DFT results

Q: What does MS2 give for manganese monoarsenide (space group P6_3/mmc) (wurtzite starting geometry) (remark: not the ground state; doubtful: it includes the strain energy of another functional's geometry)?
A: The energy relative to the Pnma structure is 281.5 meV/atom.

Q: What does LDA give for barium diiodide (space group P-3m1) (remark: doubtful: it includes the strain energy of another functional's geometry)?
A: The energy relative to the Pnma structure is 114.3 meV/atom.